compound & space group & measured & method & calculated band gap [eV] \\
\hline
AlGa$_3$N$_4$ & Cm, #8 & Al0.25Ga0.75N (alloy): optical gap 4.2 eV (film, nanostructure, 10 K, approximate absorption edge, waveguide layer in GaN quantum dot heterostructure, photoluminescence excitation) & HSE06@PBE & 3.7 \\